DFT results

| formula | symmetry | functional | result |
|---|---|---|---|
| Ba2Pt6InAl | R-3m | r2SCAN meta-GGA | mean atoms-in-molecules (AIM) charge on Ba 1.39 e; mean atoms-in-molecules (AIM) charge on Pt -0.93 e; mean atoms-in-molecules (AIM) charge on In 0.66 e; mean atoms-in-molecules (AIM) charge on Al 2.12 e |
| tetragonal LaAuZnGa2 | I-4m2, no. 119 | r2SCAN meta-GGA | mean atoms-in-molecules (AIM) charge on La 1.54 e; mean atoms-in-molecules (AIM) charge on Au -1.09 e; mean atoms-in-molecules (AIM) charge on Zn -0.04 e; mean atoms-in-molecules (AIM) charge on Ga -0.20 e |
| tetragonal YFe4Sb2 | P42/mnm, no. 136 | r2SCAN meta-GGA | mean atoms-in-molecules (AIM) charge on Y 1.63 e; mean atoms-in-molecules (AIM) charge on Fe 0.12 e; mean atoms-in-molecules (AIM) charge on Sb -1.06 e |
| cubic MgTiRhPd | F-43m, no. 216 | r2SCAN meta-GGA | mean atoms-in-molecules (AIM) charge on Mg 1.58 e; mean atoms-in-molecules (AIM) charge on Ti 1.49 e; mean atoms-in-molecules (AIM) charge on Rh -1.65 e; mean atoms-in-molecules (AIM) charge on Pd -1.43 e |